With HSE06@PBE, we obtain for SnHfSe4 [P-3m1] ((0001) in-plane biaxial strain of +1.6%, no out-of-plane cell relaxation) a calculated minimum vertical band gap of 1.746 eV.